1. AgHg₂InS₄ (010) in Cm, no. 8, 8.2 Å slab: MS-PBEl ionization potential 5.6 eV
2. Ba₂Cu₂CoO₂S₂ in I4/mmm, no. 139, neutral Cu monovacancy (V_Cu), supercell size: 36 atoms: vdW-DF2 (remark: doubtful) spin polarisation near the Fermi level -55.99 %